DFT results

PBEsol run on Mn3V8W (P-4m2, tetragonal) finished: excess enthalpy over a mechanical mixture of Fd-3m WV2 and Fd-3m MnV2 = 29.66 meV per atom, Voigt-Reuss-Hill Poisson ratio ν_VRH = 0.327, aggregate compressional wave velocity V_P = 5.956 km/s, v_t (polycrystal) = 3.021 km/s, Debye temperature Θ_D from the average sound velocity = 428.4 K